V4Cr3Fe (P4/mmm) | r2SCAN | ε2 at 0.5 eV excluding the intraband (Drude) term 56 | ε2 at 0.75 eV excluding the intraband (Drude) term 41 | ε2 at 1 eV excluding the intraband (Drude) term 34 | ε2 at 1.25 eV excluding the intraband (Drude) term 24 | ε2 at 1.5 eV excluding the intraband (Drude) term 21 | ε2 at 2 eV excluding the intraband (Drude) term 25
Ga4Zn2Mg3 (C2/m) | r2SCAN | ε2 at 3 eV excluding the intraband (Drude) term 16 | ε2 at 5 eV excluding the intraband (Drude) term 3.0
UMn2Ge2 (I4/mmm) | r2SCAN | ε2 at 0.5 eV excluding the intraband (Drude) term 42 | ε2 at 0.75 eV excluding the intraband (Drude) term 29 | ε2 at 1 eV excluding the intraband (Drude) term 29 | ε2 at 1.25 eV excluding the intraband (Drude) term 21 | ε2 at 1.5 eV excluding the intraband (Drude) term 17 | ε2 at 2 eV excluding the intraband (Drude) term 19
LaMg6In2 (P4/mmm) | r2SCAN | ε2 at 0.5 eV excluding the intraband (Drude) term 65 | ε2 at 0.75 eV excluding the intraband (Drude) term 49 | ε2 at 1 eV excluding the intraband (Drude) term 52 | ε2 at 1.25 eV excluding the intraband (Drude) term 51 | ε2 at 1.5 eV excluding the intraband (Drude) term 36 | ε2 at 2 eV excluding the intraband (Drude) term 22